## monoclinic GdCuS2 in P21/c, #14
r²SCAN results
vibrational Helmholtz free energy at 50 K: 32 meV atom⁻¹
vibrational Helmholtz free energy at 100 K: 28 meV atom⁻¹
vibrational Helmholtz free energy at 200 K: 9 meV atom⁻¹
vibrational Helmholtz free energy at 298 K: -20 meV atom⁻¹
vibrational Helmholtz free energy at 600 K: -153 meV atom⁻¹
vibrational Helmholtz free energy at 1000 K: -389 meV atom⁻¹

## tetragonal Pd2NbAl in P4/mmm, #123
r²SCAN results
vibrational Helmholtz free energy at 50 K: 33 meV atom⁻¹
vibrational Helmholtz free energy at 100 K: 30 meV atom⁻¹
vibrational Helmholtz free energy at 200 K: 13 meV atom⁻¹
vibrational Helmholtz free energy at 298 K: -15 meV atom⁻¹
vibrational Helmholtz free energy at 600 K: -144 meV atom⁻¹
vibrational Helmholtz free energy at 1000 K: -374 meV atom⁻¹

## LiHoGe in P-62m
r²SCAN results
vibrational Helmholtz free energy at 50 K: 37 meV atom⁻¹
vibrational Helmholtz free energy at 100 K: 33 meV atom⁻¹
vibrational Helmholtz free energy at 200 K: 16 meV atom⁻¹
vibrational Helmholtz free energy at 298 K: -12 meV atom⁻¹
vibrational Helmholtz free energy at 600 K: -140 meV atom⁻¹
vibrational Helmholtz free energy at 1000 K: -367 meV atom⁻¹

## orthorhombic TlTaS3 in Pnma, #62
r²SCAN results
vibrational Helmholtz free energy at 50 K: 31 meV atom⁻¹
vibrational Helmholtz free energy at 100 K: 25 meV atom⁻¹
vibrational Helmholtz free energy at 200 K: 0.0 meV atom⁻¹
vibrational Helmholtz free energy at 298 K: -34 meV atom⁻¹
vibrational Helmholtz free energy at 600 K: -182 meV atom⁻¹
vibrational Helmholtz free energy at 1000 K: -437 meV atom⁻¹

## orthorhombic Ba3NbF10 in Cmcm, #63
r²SCAN results
vibrational Helmholtz free energy at 50 K: 43 meV atom⁻¹
vibrational Helmholtz free energy at 100 K: 41 meV atom⁻¹
vibrational Helmholtz free energy at 200 K: 26 meV atom⁻¹
vibrational Helmholtz free energy at 298 K: 2 meV atom⁻¹
vibrational Helmholtz free energy at 600 K: -113 meV atom⁻¹
vibrational Helmholtz free energy at 1000 K: -323 meV atom⁻¹

## tetragonal MgAl2Te4 in I-42m, #121
r2SCAN+rVV10 results
vibrational Helmholtz free energy at 50 K: 30 meV atom⁻¹
vibrational Helmholtz free energy at 100 K: 25 meV atom⁻¹
vibrational Helmholtz free energy at 200 K: 2 meV atom⁻¹
vibrational Helmholtz free energy at 298 K: -32 meV atom⁻¹
vibrational Helmholtz free energy at 600 K: -176 meV atom⁻¹
vibrational Helmholtz free energy at 1000 K: -428 meV atom⁻¹

## monoclinic LiSmO2 in P21/c, #14
r²SCAN results
vibrational Helmholtz free energy at 50 K: 62 meV atom⁻¹
vibrational Helmholtz free energy at 100 K: 61 meV atom⁻¹
vibrational Helmholtz free energy at 200 K: 52 meV atom⁻¹
vibrational Helmholtz free energy at 298 K: 35 meV atom⁻¹
vibrational Helmholtz free energy at 600 K: -53 meV atom⁻¹
vibrational Helmholtz free energy at 1000 K: -225 meV atom⁻¹

## cubic Si3As4 in P-43m, #215
r²SCAN results
vibrational Helmholtz free energy at 50 K: 43 meV atom⁻¹
vibrational Helmholtz free energy at 100 K: 40 meV atom⁻¹
vibrational Helmholtz free energy at 200 K: 25 meV atom⁻¹
vibrational Helmholtz free energy at 298 K: 1 meV atom⁻¹
vibrational Helmholtz free energy at 600 K: -114 meV atom⁻¹
vibrational Helmholtz free energy at 1000 K: -324 meV atom⁻¹